Q: What does r2SCAN+rVV10//rev-vdW-DF2 give for the reaction Cu(dmap)2* → Cu(CH3N(CH3)CH2C(CH3)O)(dmap)* + H* on Al-terminated θ-CuAl2(001) (dmap: 1-dimethylamino-2-propoxide) (remark: this method puts whole depositions too far uphill; a bond is so stretched that an adsorbate may be little more than its pieces)?
A: The reaction energy with each species adsorbed separately is 0.02 eV.

Q: What does rev-vdW-DF2 give for CH2C(O)CHCHCH* + O* -> CH2C(O)CHCCH* + OH* on Mo (110) (remark: not checked against measurements)?
A: The reaction energy with each species adsorbed separately is 0.67 eV.

Q: What does r2SCAN+rVV10 give for the reaction Ru(C6H6)(chd) → Ru(chd)* + C6H6* (Ru(C6H6)(chd) = (benzene)(1,3-cyclohexadiene)ruthenium) at a full inhibitor layer of aniline (bound by aniline → C6H6N* + ½ H2; 4.5 per nm²), less one molecule per cell, on bare TiN(100) slab (1.78 nm² periodic slab model) (remark: not checked against measurements)?
A: The energy change of reaction from isolated reactants to adsorbed products is 0.26 eV.

Task: estimate the ωB97M-V//r2SCAN+rVV10 result for the reaction C10H23OSi* + H* → C10H24OSi at a full inhibitor layer of (dimethylamino)dimethyl(octyl)silane (bound by SiMe2(nOct)(NMe2) + H* → SiC10H23* + C2H7N; 2.7 per nm²) on amorphous Al2O3 with 7.2 OH per nm² (1.11 nm² cell) (remark: r2SCAN+rVV10 missed its lab check on layers' densities and losses; one patch of a glass that a learned potential made; the slab has a lower form).
Answer: energy of reaction to the adsorbed products 0.27 eV, E_rxn, separated final state 2.17 eV and energy of desorption of the volatile product 1.90 eV

Task: estimate the RPBE//rev-vdW-DF2 result for the reaction Ru(C6H6)* → Ru(cyclo[CCHCHCHCHCH])* + H* on Ru(0001) (remark: this method puts whole depositions too far uphill).
Answer: reaction energy with each species adsorbed separately 0.59 eV

Task: estimate the rev-vdW-DF2//r2SCAN+rVV10 result for the reaction MoCl4* → MoCl3* + Cl* (further dissociation; following MoCl5 → MoCl4* + Cl*; the grafted Mo is bonded to four W of the surface) on uncovered W(110) surface (1.13 nm² simulation cell) (remark: not checked against measurements; a structure isn't fully relaxed).
Answer: E_rxn 0.05 eV

Q: What does r2SCAN+rVV10//rev-vdW-DF2 give for the reaction CuO(acac)* → Cu(acac)* + O* on Cu(111) (acac: acetylacetonate) (remark: this method puts whole depositions too far uphill)?
A: The reaction energy with each species adsorbed separately is 0.27 eV.

Q: What does rev-vdW-DF2//r2SCAN+rVV10 give for the reaction MoO2Cl* + H2 → MoHO2* + HCl on amorphous HfO2 (6.7 OH per nm²) that has undergone O-H* + MoO2Cl2 → O-MoO2Cl* + HCl (1.19 nm² periodic slab model) (remark: not checked against measurements; one patch of a glass that a learned potential made)?
A: The reaction energy from the separated reactants to the separated products is 1.17 eV.